Simulation summary

According to HSE06+D3, GaAlSb2 (R3m) has a net magnetization of 0.0 μB/atom.
At the the study of a defect (r2SCAN, against HSE06's band edges) level, Ga on Ge's site in CsGeOF (Pna21) shows a dopant defect formation energy with E_F at the centre of the gap of 1.84 eV.
According to r2SCAN+rVV10, tetragonal K2BeGeTe4 (I-42m) has a weighted surface energy of the Wulff shape of 0.37 J m⁻², a Wulff area ratio A_{hkl}/A_total for the dominant form of 33 %, a flatness of the equilibrium crystal shape of 1, a crystal elongation from the Wulff construction of 1.45, a Wadell sphericity of the Wulff polyhedron of 0.95 and a formation energy E_f of 5 nm NPs of -0.582 eV/atom.
According to DFT-r2SCAN, beta-NaFeO2-type zinc germanium nitride has a calculated E_g^dir of 2.24 eV. Experiment gives ZnGeN2 (Pna21) a band gap of 3.2 eV.